Computed values

| formula | symmetry | system | theory | remark | result |
|---|---|---|---|---|---|
| AgCuAl2S4 | I-42m | at 15 GPa | SOGGA | - | harmonic mean of the directional hole effective masses 0.522 m₀ |
| AlIn5P4Sb2 | Cm | - | r²SCAN | - | harmonic mean of the directional hole effective masses 0.141 m₀ |
| C5FeO5 | C2/c | +2.4% biaxial strain in the (100) plane, other dimensions held | r2SCAN+rVV10 | doubtful | harmonic mean of the directional hole effective masses 6.528 m₀ |
| RbKCl2F12 | R-3 | +2% biaxial strain in the (11-20) plane, other dimensions held | GGA-PBEsol | doubtful | harmonic mean of the directional hole effective masses 5.114 m₀ |
| Cs4CdSc2Cl12 | R-3m | +2.25% shear strain between [11-20] and [1-100] | GGA-PBEsol | doubtful | harmonic mean of the directional hole effective masses 1.674 m₀ |
| Bi2SSe2 | C2/m | at 0.5 GPa | r2SCAN+rVV10 | - | harmonic mean of the directional hole effective masses 0.695 m₀ |
| Sc2In2P3F3 | C2 | -1.5% uniaxial strain along [010] | r²SCAN | - | harmonic mean of the directional hole effective masses 1.389 m₀; strain energy per atom 0.602 meV atom⁻¹; uniaxial stress (tension positive) -0.592 GPa |
| In2ScB2N5 | R3m | on the lattice of In2GaB2N5 | GGA-PBEsol | doubtful | harmonic mean of the directional hole effective masses 0.635 m₀ |
| C2H4P4 | Cc | - | MS-B86bl | - | harmonic mean of the directional hole effective masses 2.517 m₀ |
| C2H8ClN5O | P-1 | - | optB86b-vdW | - | harmonic mean of the directional hole effective masses 3.721 m₀ |
| Ga4AlAs3Sb2 | Imm2 | - | MS-PBEl | - | harmonic mean of the directional hole effective masses 0.080 m₀ |
| ordered Bi2S0.5Te2.5 | Cm | +1.5% shear strain between [010] and [001] | rev-vdW-DF2 | - | harmonic mean of the directional hole effective masses 0.122 m₀; strain energy per atom 0.583 meV atom⁻¹; shear stress τ 0.373 GPa |
| orthorhombic KCNS | - | - | GGA-PBEsol | doubtful | harmonic mean of the directional hole effective masses 1.402 m₀ |
| C4H6O2Te2 | P-1 | - | TASK | - | harmonic mean of the directional hole effective masses 1.898 m₀ |
| C2N2S | Pbca | +3% biaxial strain in the (100) plane | r2SCAN+D3(BJ)-ATM | - | harmonic mean of the directional hole effective masses 5.164 m₀; strain energy per atom 1.862 meV atom⁻¹; average in-plane stress (tensile positive) 0.540 GPa |
| YLuO3 | Pnma | - | r²SCAN | - | harmonic mean of the directional hole effective masses 1.010 m₀ |
| Rb2SiH6 | Fm-3m | -1% biaxial strain in the (111) plane | mTASK | - | harmonic mean of the directional hole effective masses 2.705 m₀ |
| CsH | Pm-3m | +1% biaxial strain in the (111) plane | WC | - | harmonic mean of the directional hole effective masses 0.413 m₀ |
| C12H10CuN12 | P-1 | -0.75% biaxial strain in the (001) plane | HSE06+D3(BJ) | - | harmonic mean of the directional hole effective masses 3.296 m₀; maximum spin magnetic moment on a single atom 0.748 μB |
| orthorhombic BaTiO3 | - | +3.6% shear strain between [001] and [010] | GLLB-SC | doubtful | harmonic mean of the directional hole effective masses 1.512 m₀ |
| Ga3Al5PAs7 | R3m | at 1.5 GPa | r²SCAN | - | harmonic mean of the directional hole effective masses 0.261 m₀ |
| Mg2SiO4 | P-3m1 | -1.6% biaxial strain in the (0001) plane | MS2 | - | harmonic mean of the directional hole effective masses 3.400 m₀; strain energy per atom 4.613 meV atom⁻¹; average in-plane stress (tensile positive) -4.233 GPa |
| CH4N2Se | Pmc21 | +1.8% shear strain between [100] and [001] | r2SCAN+D3(BJ) | - | harmonic mean of the directional hole effective masses 1.121 m₀; strain energy per atom 0.024 meV atom⁻¹; shear stress τ 0.019 GPa |
| CO | Pnma | - | BEEF-vdW | doubtful | harmonic mean of the directional hole effective masses 6.159 m₀ |